Calculated properties

LiCl2(100) slab (P-1), t_film = 10.5 Å | HISS | theoretical minimum vertical band gap 5.112 eV
La2OSe2 (Cmc2_1) | HISS+SOC | theoretical minimum vertical band gap 3.303 eV | direction-averaged hole mass mh (harmonic mean) 0.801 mₑ
PtRh2V (Ama2), neutral vacancy on the rhodium sublattice (next to 4 Pt, 4 Rh and 4 V), supercell size: 32 atoms | r2SCAN | mean outward relaxation of the nearest neighbours around the defect -0.040 angstrom | maximum host-atom displacement 0.079 angstrom
Al2Mn2V3(10-11) slab (R-3m), t_film = 10.6 Å | PBEsol | total magnetic moment per atom 0.2 μB per atom